DFT results

monoclinic lithium zinc orthogermanate (Li₂ZnGeO₄) [#7]
functional: py-sc-fermi, on r²SCAN's energies with HSE06's band edges
remark: for the dopant alone
Fermi level at 300 K, below the conduction-band bottom: 1.17 eV